Calculated properties

ωB97M-V//ωB97X-D3(BJ) run on gas-phase dissociation InMe2(NEtMe) → InMe2 + NEtMe (remark: not checked against measurements) finished: bond dissociation energy D_0 = 2.66 eV